| formula | case | functional | remark | result |
|---|---|---|---|---|
| bare TiN(100) | reaction [C2H6N]* + Mo(PhEt)2 → [C2H6N]Mo(PhEt)* + PhEt (Mo(PhEt)2 = bis(ethylbenzene)molybdenum) at a full inhibitor layer of bis(dimethylamino)dimethylsilane (bound by SiMe2(NMe2)2 → SiC4H12N* + C2H6N*; 1.1 per nm²), less one molecule per cell,, 1.78 nm² cell | optB88-vdW//r2SCAN+rVV10 | not checked against measurements; a structure isn't fully relaxed | reaction energy (from the separated reactants to the adsorbed products) -1.63 eV |
| the reaction HN(CH3)2* → N(CH3)2* + H* on Si-terminated tetragonal MoSi2(112) | - | RPBE//rev-vdW-DF2 | not checked against measurements | reaction energy (each species adsorbed separately) -0.46 eV |
| Langmuir–Hinshelwood step MoOCl<sub>4</sub>* + SiH<sub>3</sub>* → MoOCl<sub>3</sub>* + SiH<sub>3</sub>Cl* on Mo(321) | - | RPBE//rev-vdW-DF2 | this method puts whole depositions too far uphill | reaction energy (each species adsorbed separately) 0.10 eV |
| reaction Ru(hfac)* → Ru(CF3C(O)CC(CF3)O)* + H* on Ru(0001) | hfac: hexafluoroacetylacetonate | RPBE//rev-vdW-DF2 | this method puts whole depositions too far uphill | reaction energy (each species adsorbed separately) -0.29 eV |
| reaction Al(CH3CH(CH2)CH3)I* → AlI* + CH3CH(CH2)CH3* on Al-terminated θ-CuAl2(001) | - | RPBE//rev-vdW-DF2 | this method puts whole depositions too far uphill | reaction energy (each species adsorbed separately) 0.23 eV |
| bare (111) face of copper | reaction [C5H7O2]* + AlMe2(OiPr) → Me* + [C5H7O2]AlMe(OiPr)* (AlMe2(OiPr) = isopropoxodimethylaluminium) at a full inhibitor layer of acetylacetone (enol) (bound by Hacac → C5H7O2* + ½ H2; 2.7 per nm²), supercell area of 1.48 nm² | rev-vdW-DF2//r2SCAN+rVV10 | not checked against measurements; a product has no bond to the surface, and might desorb | reaction energy (from the separated reactants to the adsorbed products) -2.25 eV |
| the reaction CH3C(CH)CH2* → CH3C(CH)CH* + H* on Si-terminated Mo3Si(110) | - | RPBE//rev-vdW-DF2 | not checked against measurements | reaction energy (each species adsorbed separately) 0.01 eV |
| the reaction RhH(PF3)2* → RhH(PF3)* + PF3* on Rh(111) | - | optB88-vdW//rev-vdW-DF2 | this method puts whole depositions too far uphill; a bond is so stretched that an adsorbate may be little more than its pieces; a ligand is bound by another atom than usual | reaction energy (each species adsorbed separately) -0.16 eV |
| amorphous Si3N4 with 4.3 F and 4.3 NH per nm² | reaction RuO4 → RuO4* (with its Ru=O added across a bond of the surface's Si, which opens), 1.16 nm² cell | optB88-vdW//r2SCAN+rVV10 | not checked against measurements; its edge-sharing tetrahedra may be unusually reactive; one patch of a glass that a learned potential made; the slab has a lower form | reaction energy (from the separated reactants to the adsorbed products, with the surface annealed) -0.24 eV |
| C<sub>2</sub>H<sub>4</sub>* + O* -> CH<sub>2</sub>CH* + OH* on Ir (111) | - | rev-vdW-DF2 | not checked against measurements | reaction energy (each species adsorbed separately) 0.09 eV |
| loss of one H atom from adsorbed SiHBr<sub>3</sub> to the surface, forming SiBr<sub>3</sub>* and H*, on Si-terminated TiSi<sub>2</sub> (C54) (111) | - | optB88-vdW//rev-vdW-DF2 | not checked against measurements | reaction energy (each species adsorbed separately) -0.76 eV |
| surface reaction H<sub>2</sub>* + F* → HF* + H* on the Si/Ti-terminated Ti<sub>5</sub>Si<sub>3</sub>(0001) surface | - | RPBE//rev-vdW-DF2 | not checked against measurements; the program warned about an electronic state; its magnetic state may differ from rev-vdW-DF2's | reaction energy (each species adsorbed separately) 0.87 eV |
| reaction CH<sub>2</sub>CHCHC* → CHCHCHC* + H* on Ru/Si-terminated CsCl-type RuSi(110) | - | rev-vdW-DF2 | not checked against measurements | reaction energy (each species adsorbed separately) 0.41 eV |
| amorphous SiO<sub>2</sub> with a methylated surface, used as a model of SiOCH, having 2.8 Si-CH<sub>3</sub> and 1.4 OH per square nanometer | reaction O-H* + EtI → O-C2H5* + HI (EtI = iodoethane), supercell area of 1.45 nm² | rev-vdW-DF2//r2SCAN+rVV10 | not checked against measurements; one patch of a glass that a learned potential made; the slab may have a lower form | reaction energy (from the separated reactants to the adsorbed products) -0.05 eV; reaction energy (from the separated reactants to the separated products) 0.23 eV; desorption energy of the gaseous product 0.29 eV |
| non-crystalline HfO<sub>2</sub> with 6.7 surface OH groups per square nanometer | reaction OH* + PhPO3H2 → C6H6O3P* + H2O (with further changes of bonds; PhPO3H2 = phenylphosphonic acid), supercell area of 1.19 nm² | ωB97M-V//r2SCAN+rVV10 | not checked against measurements; one patch of a glass that a learned potential made; the gaseous product is hardly bound there | reaction energy (from the separated reactants to the adsorbed products) -1.96 eV |
| bare Si(100), with buckled dimers (p(2×2)) | etch step (*Si)2(*SiCl)SiCl → (*Si)2SiCl2 + *Si (Cl moving from its neighbour; once the site has reacted with 1 Cl2), 1.18 nm² cell | HSE06-D3(BJ)//r2SCAN+rVV10 | not checked against measurements; the product is barely a minimum | reaction energy 1.82 eV |
| the reaction Mo(NH2)Br2* + H* → Mo(NH2)Br* + HBr* on Mo/N-terminated β-Mo2N(001) | - | optB88-vdW//rev-vdW-DF2 | this method puts whole depositions too far uphill; the program warned about an electronic state | reaction energy (each species adsorbed separately) 1.59 eV |
| bare (110) face of tungsten | reaction Hf(NEtMe)4 → C12H31HfN4* + H* (by C-H scission; Hf(NEtMe)4 = tetrakis(ethylmethylamido)hafnium) at a full inhibitor layer of butylphosphonic acid (bound by BuPO3H2 → PC4H10O3* + ½ H2; 5.4 per nm²), less one molecule per cell,, supercell area of 1.48 nm² | optB88-vdW//r2SCAN+rVV10 | not checked against measurements; the reference layer relaxed to a lower form | reaction energy (from the separated reactants to the adsorbed products) 1.55 eV |
| CH<sub>3</sub>C(CH<sub>3</sub>)C(CH<sub>3</sub>)CH<sub>3</sub>_ads → CH<sub>3</sub>C(CH<sub>2</sub>)C(CH<sub>3</sub>)CH<sub>3</sub>_ads + H_ads on aluminum-terminated RuAl(100) | - | optB88-vdW//rev-vdW-DF2 | not checked against measurements | reaction energy (each species adsorbed separately) -0.37 eV |
| AlBr<sub>2</sub>I* → AlBr<sub>2</sub>* + I* on Al/Sc-terminated Al<sub>3</sub>Sc(111) | - | RPBE//rev-vdW-DF2 | this method puts whole depositions too far uphill | reaction energy (each species adsorbed separately) -0.19 eV |
| Cu<sub>2</sub>O(100) with 5.6 bridging OH/nm² (model of native copper oxide) | reaction OH* + BuSH → SBu* + H2O (BuSH = butanethiol), supercell area of 1.43 nm² | r2SCAN+rVV10 | not checked against measurements; the gaseous product is hardly bound there | reaction energy (from the separated reactants to the adsorbed products) -0.81 eV |
| formation of cyclo[C(CC)CCHCHCH]* and H* from cyclo[C(CCH)CCHCHCH]* on the CoAl(110) facet with Al/Co termination | - | optB88-vdW//rev-vdW-DF2 | not checked against measurements | reaction energy (each species adsorbed separately) 0.18 eV |
| the reaction SiH3Cl* → SiH2Cl* + H* on Si-terminated CoSi2(111) | - | rev-vdW-DF2 | not checked against measurements | reaction energy (each species adsorbed separately) -1.05 eV |